We ran HSEsol on Rb2Cu3GaTe4 (space group C222, orthorhombic) and found that its formation energy per atom is -0.60 eV atom⁻¹.
When ZrTaOsIr (space group Cmcm, orthorhombic) is calculated with DFT (PBE), the formation energy per atom is -0.61 eV atom⁻¹.
We ran r2SCANh on Li2YScO4 (space group I-4m2) and found that its formation energy per atom is -3.19 eV atom⁻¹.
When Mn3WO6 (space group R-3, rhombohedral) is calculated with r2SCAN+U, the formation energy per atom is -2.13 eV atom⁻¹.
We ran r2SCAN meta-GGA on K2PdI3Br3 (space group R3m, rhombohedral) and found that its formation energy per atom is -0.97 eV atom⁻¹.
We ran r2SCAN+rVV10 on Li4NBr (space group R-3m, rhombohedral) and found that its formation energy per atom is -0.90 eV atom⁻¹.
When Na5Fe6Ge2As4 (space group Cmm2, orthorhombic) is calculated with r2SCAN meta-GGA, the formation energy per atom is -0.23 eV atom⁻¹.
When Pd3Ga (space group Pm-3m, cubic) is calculated with DFT (PBE), the formation energy per atom is -0.45 eV atom⁻¹.
We ran r2SCAN meta-GGA on ScTa3N3 (space group P63mc, hexagonal) (no spin) and found that its formation energy per atom is -1.41 eV atom⁻¹.
We ran r2SCAN+rVV10 on NbKrBr5 (space group P-1, triclinic) (no spin) and found that its formation energy per atom is -0.88 eV atom⁻¹.
We ran r2SCAN meta-GGA on RbLiB2O4 (space group P21, monoclinic) and found that its formation energy per atom is -2.45 eV atom⁻¹.
When Fe2Si2O5(OH)4 (space group P1, triclinic) is calculated with r2SCAN+U, the formation energy per atom is -1.96 eV atom⁻¹.
We ran r2SCAN meta-GGA on ScRu2Au3Zn4 (space group R-3m, rhombohedral) and found that its formation energy per atom is -0.26 eV atom⁻¹.
We ran r2SCAN+rVV10 on CuB9N9I (space group P-6, hexagonal) and found that its formation energy per atom is -1.27 eV atom⁻¹.
When tantalum disulfide (space group P-3m1, trigonal) is calculated with DFT (PBE), the formation energy per atom is -1.04 eV atom⁻¹. As measured, TaS2 (hexagonal) has a formation enthalpy of -354 kJ/mol, or -1.223 eV/atom (298 K).
We ran vdW-DF-cx on arsenic(III) sulfide (space group Cc, monoclinic) and found that its formation energy per atom is -0.12 eV atom⁻¹. Experimentally, As2S3 (orpiment, P21/c) has a formation enthalpy of -22.156 kcal/mol (298 K).
When AsPH4Cl2 (space group Cm, monoclinic) is calculated with r2SCAN+D4, the formation energy per atom is -0.27 eV atom⁻¹.
When (C2H6SBr)2(TeBr6) (space group P-1) is calculated with r2SCAN+D4, the formation energy per atom is -0.23 eV atom⁻¹.
When CeTa4B4 (space group Immm, orthorhombic) is calculated with DFT (PBE), the formation energy per atom is -0.57 eV atom⁻¹.
When silver indium sulfide (space group F-43m, cubic) is calculated with DFT (PBE), the formation energy per atom is -0.18 eV atom⁻¹.
We ran r2SCAN meta-GGA on Co3GeSi2 (space group P212121, orthorhombic) and found that its formation energy per atom is -0.30 eV atom⁻¹.
When Hg(CN)2 (space group I-42d, tetragonal) is calculated with r2SCAN+D4, the formation energy per atom is 0.56 eV atom⁻¹. When Hg(CN)2 (I-42d) is measured, the formation enthalpy is 263.6 kJ/mol (tetragonal, 298 K).
We ran r2SCAN+U on WIBr2 (space group Cc, monoclinic) and found that its formation energy per atom is -0.45 eV atom⁻¹.
We ran r2SCAN meta-GGA on TiMoB4 (space group P6/mmm, hexagonal) and found that its formation energy per atom is -0.72 eV atom⁻¹.